When a (110)-oriented ScTaGe4 surface (space group F222) (t_film = 6.7 Å) is calculated with MACE-MPA-0 (machine-learned potential), the surface energy is 1.3 J/m². We ran DFT-r2SCAN on the (001) surface of AlAs (space group Pa-3) (3.5 Å film) and found that its calculated E_gap is 2.2 eV. When bulk AlAs (F-43m) is measured, the band gap is 2.17 eV (298 K). We ran RPBE on a (001)-oriented pyrite-type SnO2 surface (t_film = 7.7 Å) and found that its electron affinity χ is 6.2 eV. When SnO2 (P42/mnm) is measured, the electron affinity is 4.45 eV. When Pb5Se4Te (space group C2/m) is calculated with PET-OMat-S (machine-learned potential), the lowest Γ-point phonon frequency excluding acoustic modes (imaginary reported as negative) is 19.05 1/cm. When a neutral missing arsenic atom (site 1 of 5) in Ga3Al3As5Sb (space group P3m1) (36 atoms per supercell) is calculated with DFT-PBE, the mean outward relaxation of the nearest neighbours around the defect is -0.514 Å and the largest atomic shift in the host crystal is 1.351 Å. We ran DFT-PBEsol on In4GaSb5 (space group Imm2) and found that its compression modulus is 45 GPa. We ran HSE06@PBE on a 2D sheet of Hf2SSe3 (space group C2/m) (2 ML) and found that its electron affinity χ is 4.7 eV. When a 2D sheet of NbSnS4 (space group P2/m) (3 ML) is calculated with PBE+D3(BJ), the average nearest-neighbor distance ⟨d_NN⟩ is 2.481 Å, the separation of the outermost nuclei along the surface normal is 14.21 Å and the mean interlayer distance is 5.624 Å.